Simulation summary

α-quartz SiO2 (P3221), As on Si's site next to C on Si's site, charge 0, spin 1/2, about C1 symmetry, nucleus: O with 1 Si at 1.62 Å and 1 As at 1.81 Å, 1.81 Å from the atom with the most spin / HSE06 (remark: this charge is never the stable one) / ¹⁷O isotropic hyperfine coupling constant -118 MHz / uniaxial hyperfine constant b of the oxygen-17 nucleus (A∥ = a + 2b) -35.2 MHz / ¹⁷O nuclear quadrupole coupling e²Qq/h -6.71 MHz / EFG asymmetry (V<sub>xx</sub> − V<sub>yy</sub>)/V<sub>zz</sub> 0.50 / ∫(ρ↑ − ρ↓) dV over the atom's Voronoi cell 0.203 electrons / site-projected net spin of s character (PAW sphere) 0.015 electrons